Calculated properties

spinel ZnFe₂O₄(100) slab (Fd-3m) by r²SCAN+U -> surface energy 1.3 J/m²
Ti₆IrSnO (titanium iridium tin oxide) (Pmn2₁), (103) slab by DFT-PBEsol -> surface energy 2.1 J/m²
Zr₄SnB₂N₂(10-11) slab (P6₃mc) by DFT-r2SCAN -> surface energy 2.1 J/m²
Sc₂Fe₂RuAl intermetallic (Cmcm), (010) slab by DFT-r2SCAN -> surface energy 2.1 J/m²
MoReB₂ (molybdenum rhenium boride) (I4₁md), (110) slab by DFT-r2SCAN -> surface energy 1.8 J/m²
Sr2La3In2TaO12 (P21/c), (010) surface by DFT-r2SCAN -> surface energy 1.0 J/m²
Cd₃Si₂I₆F₈(10-13) slab (P-3) by DFT-r2SCAN -> surface energy 0.1 J/m²
Nb₃Rh₂B₄ (niobium rhodium boride) (Immm), (170) slab by DFT-r2SCAN -> surface energy 2.5 J/m²
(CO₂)(SO₂F₂) (P4₂cm), (101) slab by r²SCAN+rVV10 -> surface energy 0.1 J/m²
Pt₂CuAl intermetallic (P4/mmm), (112) slab by DFT-r2SCAN -> surface energy 1.9 J/m²
WMoSe₂S₂(10-15) slab (P-6m2) by r²SCAN+rVV10 (remark: may be polar) -> surface energy 1.1 J/m²
NiBe₃ intermetallic (Fm-3m), (210) slab, nonmagnetic calculation by DFT-r2SCAN -> surface energy 2.5 J/m²